First-principles data

interstitial O near the Al2O3/Ga-terminated GaAs(001) interface, 0.5 Å into the GaAs from interface 2, the lower cation-terminated (001) face of GaAs against Al2O3, bonded to 1 As + 1 Ga at charge 0, bonded to 1 Al + 2 Ga at charge -2 | hybrid DFT (HSE06) (remark: one site in one model; a metastable level; its depth differs with its charge; this method missed its lab check) | -1/-2 trap level above the GaAs valence band edge 0.31 eV | E_c − E(-1/-2), GaAs 0.93 eV | defect level (-1/-2) above E_V of a-Al2O3 3.08 eV | trap level (-1/-2) below E_C of a-Al2O3 2.36 eV
an As dangling bond (backed by three Ga) with added F near the interface of HfO2 on GaAs(110), 1.1 Å into the GaAs from interface 2, the lower (110) face of GaAs against HfO2 | TASK (remark: one site in one model; one charge is only metastable; a lower structure may be missing; the passivant also bonds to other atoms; the passivant doesn't stay bonded at the defect; the defect moves or rebonds away from this site; a nearby site is lower; a lower state of another sort isn't counted; its depth differs with its charge; the same calculation in HSE06 missed its lab check) | 0/-1 trap level above the GaAs valence band edge -1.98 eV